First-principles data

InP [F-43m], perfect screw dislocation, Burgers vector 1/2⟨110⟩, line along ⟨110⟩, core structure: glide set, reconstructed with a double period, dipole array with cores 20 Å apart
functional: r²SCAN
remark: not checked against measurements
Ec at r0 = b: 0.361 eV/Å
E/L (core + elastic): 0.667 eV/Å
pre-logarithmic factor of the dislocation elastic energy: 0.277 eV/Å
dislocation excess volume per unit length: 1.7 Å³/Å